Simulation summary

compound  symmetry  system  theory  remark  vacuum work function [eV]
titanium monosulphide (TiS)  P-6m2  (11-20) face, 8.0 Å thin film  DFT-PBE  -  3.57
molybdenum (Mo)  -  (111)-oriented film, approximately 10 Å thick  DFT-PBE  -  3.99
TiSSe  -  V_Ti^{×} defect in a sheet, 36 atoms per supercell  DFT-PBEsol  doubtful  5.88
tantalum diarsenide (TaAs2)  C2/m  (100) face, 8.1 Å thin film  DFT-PBEsol  -  4.67